| Compound | System | Theory | Remark | Result |
|---|---|---|---|---|
| 4H-SiC | Al–F defect pair (Al_Si–F_C), 4H polytype, charge +1, spin 1/2, on the hexagonal site of Si and the quasi-cubic site of C, about Cs symmetry, nucleus: Si with 4 C at 1.87 to 1.91 Å, 2.89 Å from the atom with the most spin, mean of 2 alike | DFT-HSE06 | this charge is never the stable one; the isotropic part lacks core polarization | ²⁹Si isotropic hyperfine coupling constant -26.4 MHz; b(²⁹Si) (A∥ = a + 2b) -1.21 MHz |
| O-vacancy defect in a-In-Sn-Zn-O of metal composition In:Sn:Zn = 1:1:1 (atomic) | - | DFT-HSE06 | a learned potential made the glass; not checked against measurements | standard deviation over sites of the lowest single-hop vacancy migration barrier, charge +2 0.32 eV |
| Ge:Zn (Fd-3m, 3.12 at.% substitutional, N_Zn = 1.4×10²¹ cm⁻³) | periodic array of neutral dopants, at the undoped r2SCAN lattice, no spin-orbit coupling, conduction band edge taken at L | DFT-r2SCAN | the same calculation in HSE06 missed its lab check; the Fermi level is uncertain | doping-induced increase in optical bandgap 1.258 eV |
| Sn-for-Ti substitution at the (131) twin interface in TiSi2 with the C54 structure | one solute atom per 0.73 nm², with a the shortest axis and c the longest | DFT-PBEsol | not checked against measurements; may depend strongly on the coverage | change in ideal work of separation per segregant atom, Rice-Wang thermodynamic model, segregant remaining at its as-fractured site (negative if embrittling) -1.32 eV |